DFT results

compound, space group, case, theory, remark, result
CsPdCr2O8, No. 147, -, r2SCAN shifted to the HSE06 gap, -, direct contribution to the absorption coefficient at 589 nm 8.2 per μm
LaIrC, No. 131, -, r²SCAN, -, lowest-energy plasmon 13.37 eV
C4H4CaO6, No. 15, "S substitutional on O, 8f site at (0.1, 0.46, 0.8), in equilibrium with the host's decomposition products", r2SCAN+rVV10 with HSE06 band edges, -, formation energy in the +1 charge state with the Fermi level at the valence band maximum 0.06 eV
NiRh4Ir2Pt2, No. 12, 193Ir Mössbauer spectroscopy, r²SCAN, -, quadrupolar splitting for Ir -0.81 mm/s; Vzz(Ir) -5.19 ×10²¹ V/m²; EFG asymmetry parameter η at the Ir site 0.32
monoclinic Ni3Sn4(100) on top of cubic PrB6(111), -, -, r2SCAN+rVV10, the work of separation and contact potential missed their lab checks, interface separation energy 1.74 J m⁻²; contact potential difference 0.43 eV
Sr8AuIn2, No. 12, -, r²SCAN, -, electronic density of states at the Fermi level N(EF) 0.61 per eV per atom
Co2AuAl3, No. 123, -, r²SCAN, -, magnitude of the Au quadrupole coupling constant 118 MHz; frequency of the uppermost Au NQR line 59.1 MHz
Gd3Si5 in contact with AlGaN2(0001), -, -, r²SCAN, -, interfacial energy 0.69 J m⁻²
La3IrSn3, C2/m, 193Ir Mössbauer spectrum, r²SCAN, -, quadrupolar splitting for Ir 2.29 mm/s; Vzz(Ir) 14.8 ×10²¹ V/m²; EFG asymmetry parameter η at the Ir site 0.14
RbTmP4O12, No. 14, "Mg substitutional on Tm, growth conditions most conducive to defect formation", r2SCAN with HSE06 band edges, further charges may be stable, formation energy ΔEf with the Fermi level at the center of the bandgap 0.26 eV
P3Te2O12, R-3, -, r²SCAN, -, convex hull distance ΔE_hull 57 meV/atom; cohesive energy (E_coh) 4.60 eV atom⁻¹; formation enthalpy with spin-orbit coupling -1.725 eV atom⁻¹
BaMn2O(PO4)2, No. 5, -, r2SCAN+U, -, root-mean-square displacement of barium atoms along a at 298 K 0.092 Å; root-mean-square displacement of barium atoms along b at 298 K 0.099 Å; square root of the c-axis mean-square displacement (MSD) of Ba at 298 K 0.094 Å; root-mean-square displacement of manganese atoms along a at 298 K 0.074 Å; root-mean-square displacement of manganese atoms along b at 298 K 0.090 Å; square root of the c-axis mean-square displacement (MSD) of Mn at 298 K 0.087 Å
SmVO3, No. 14, -, HSE06, 4f moments left out, size of the largest magnetic moment inside any vanadium atomic sphere 1.50 μB
Pnma LaInO3(001) on Pa-3 PtAs2(110), -, -, r2SCAN+rVV10 with HSE06 band edges, this method missed its lab check, CBM of LaInO3 relative to PtAs2 1.78 eV
Cd3(AsO4)2, No. 14, "W substitutional on As, crystallographic site 4e at (0.39, 0.09, 0.19), synthesis conditions most favoring the defect", r2SCAN with HSE06 band edges, -, formation energy in the +1 charge state with the Fermi level at the valence band maximum -2.23 eV; formation energy in the 0 charge state with the Fermi level at the valence band maximum 1.23 eV; formation energy in the -1 charge state with the Fermi level at the valence band maximum 4.82 eV
Sr5Ca3Mn5Ti3O24, No. 1, -, r²SCAN, -, Curie–Weiss temperature -217 K